Calculated properties

## NpRb₂S₂Cl₂ (I4/mmm)
r²SCAN+rVV10 results
magnitude of C_Q(S): 1.76 MHz
highest ν_NQR(S): 0.879 MHz
zz component of the Cl electric-field-gradient tensor in its principal axis system: 3.40 ×10²¹ V/m²
EFG asymmetry parameter η at the Cl site: 0.00
magnitude of C_Q(Cl): 6.72 MHz
highest ν_NQR(Cl): 3.36 MHz

## Ga₅AuLa (P4/mmm)
DFT (r2SCAN) results
magnitude of C_Q(Au): 23.0 MHz
highest ν_NQR(Au): 11.5 MHz

## PdIr₂Ni (R3̄m)
DFT (r2SCAN) results
magnitude of C_Q(Ir): 107 MHz
highest ν_NQR(Ir): 53.5 MHz

## In₇Au₃La (R3̄c)
DFT (r2SCAN) results
magnitude of C_Q(Au): 120 MHz
highest ν_NQR(Au): 61.7 MHz